Crystal & Space group & Theory & Band center of the strongest IR absorption [cm^-1] & IR intensity of the most intense mode [km/mol] & Combined IR intensity of all vibrational modes [km/mol] & Highest polar LO phonon frequency [cm^-1] \\
\hline
yttrium heptatantalate & P-6c2 & r²SCAN & 270 & 5178 & 45705 & 991 \\